PBE predicts that the (100) face of TiGeSi (Fdd2) (6.2 Å film) has a N(E) within ~0.2 eV of EF of 0.792 states/eV per atom.
LDA predicts that the Ni-Al compound NiAl5 (C2/m) has a N(E) within ~0.2 eV of EF of 0.362 states/eV per atom.
WC predicts that the (010) face of Pt-Au-Ag compound Pt2AuAg (C2/m) (7.0 Å film) has a N(E) within ~0.2 eV of EF of 0.741 states/eV per atom.
PBEsol predicts that FeSi-type RhSn (remark: doubtful) has a N(E) within ~0.2 eV of EF of 0.242 states/eV per atom.
PBE gives the (010) face of niobium tungsten silicide (NbWSi4) (P2_1/m) (6.9 Å film) a N(E) within ~0.2 eV of EF of 0.664 states/eV per atom.
r2SCAN gives Ti2CN (C2/m) a N(E) within ~0.2 eV of EF of 0.316 states/eV per atom.
PBEsol predicts that the (0001) face of In (indium metal) (R-3m) (5.7 Å film) (remark: doubtful: the k-mesh, or the interpolation on it, may be too coarse) has a N(E) within ~0.2 eV of EF of 0.723 states/eV per atom.
PBEsol predicts that the (100) face of zirconium titanium silicide (ZrTiSi2) (P2_1/m) (5.1 Å film) has a N(E) within ~0.2 eV of EF of 0.678 states/eV per atom.
PBE gives the (110) face of Ag-Pb compound AgPb (Pm-3m) (15.5 Å film) a N(E) within ~0.2 eV of EF of 0.464 states/eV per atom.
LDA predicts that the (010) surface of FeNiB2 (Pmn21) (5.1 Å film) has a N(E) within ~0.2 eV of EF of 0.851 states/eV per atom.
r2SCAN predicts that a nanosheet of molybdenum rhenium selenide (MoReSe4) (Cm) (2 layers) has a N(E) within ~0.2 eV of EF of 0.409 states/eV per atom.
PBEsol gives the (110) face of Co-Ni-Al compound CoNiAl2 (P4/mmm) (11.9 Å film) a N(E) within ~0.2 eV of EF of 0.571 states/eV per atom.